First-principles data

formula, space group, system, functional, remark, result
clean p(2×2) Si(100) with tilted (buckled) surface dimers and adsorbed COS, -, "undissociated, 0.85 molecules/nm²", r2SCAN+rVV10, "this method missed its lab check; partly dissociated, with a bond stretched by over 18%", adsorption energy (negative if bound) -1.87 eV
gas-phase reaction cyclo[C(CH2CH3)CH2CH2CH2CH2CH] → cyclo[C(CH2CH3)CH2CH2CH2CHCH] + H, -, -, optB88-vdW//PBE0-D3(BJ), not checked against measurements, reaction enthalpy at 298 K 332.1 kJ/mol
monoclinic HfO2, P21/c, "interstitial H, charge -1, C1 symmetry", r2SCAN, -, mean distance from H to 2 Hf neighbours (for the defect's H) 1.979 Å; net spin moment 0 μB
a-Si3N4 with 4.3 NH2/nm² and 4.3 NH/nm², -, "etch step (*N)3Si(NH2) + HF(g) → (*N)3SiF + NH3(g) (HF replacing NH2), at the silicon atom originally bound to nitrogen at 1.73, 1.73, 1.79 and 1.79 Å, with the 1.73 Å bond being cleaved, 1.16 nm² slab model", r2SCAN+rVV10, "not checked against measurements; its edge-sharing tetrahedra may be unusually reactive; one patch of a glass that a learned potential made; one site of one small amorphous model; the surface is metastable, as it has a lower form", "reaction energy (from the separated reactants to the separated products) -1.07 eV; reaction energy (from the separated reactants to the adsorbed products, before desorption) -1.58 eV; desorption energy of the gaseous product 0.51 eV"
"V_O defect in amorphous In-Ga-Zn oxide, In/Ga/Zn = 3/1/2", -, "structure 7, 168 atoms per cell", HISS + transition-state theory with r2SCAN prefactors, a learned potential made the glass; not checked against measurements; the highest saddle's energy is only estimated, "log10 of the defect's diffusivity in cm²/s (charge +2, at 100 °C) -26.5; log10 of the defect's diffusivity in cm²/s (charge +2, at 200 °C) -21.0; log10 of the defect's diffusivity in cm²/s (charge +2, at 300 °C) -17.4; log10 of the defect's diffusivity in cm²/s (charge +2, at 400 °C) -14.9"
N at the coincidence interface of Cu(111) with Ta-terminated WC-type TaN(0001), -, "one solute atom per 0.66 nm², matched at 4:3 surface cells, rotated by 30°, TaN strained by -0.6% and -0.6%", RPBE, "the same calculation in r2SCAN missed its lab check; an idealized interface, with no sites tried inside the TaN; the conductor would break within itself first", Rice-Wang change in the work of separation per solute atom (negative if embrittling) (solute on the TaN fracture surface) -1.97 eV
interstitial H in amorphous InGaZnO4 of low density (4.75 g/cm³), -, "168-atom sample no. 3, Fermi level at the conduction band minimum, against ½H2", HSE06 (relaxed in HSE06), a learned potential made the glass; not checked against measurements; includes a lasting rearrangement of the glass, "formation energy at the most stable site (charge -1, as a hydroxyl beside two trapped electrons) -0.17 eV"
gaseous SiF3(OEt)⁺, -, "doublet, cation of: ethoxytrifluorosilane", ωB97X-D3(BJ), -, zero-point energy 2.070 eV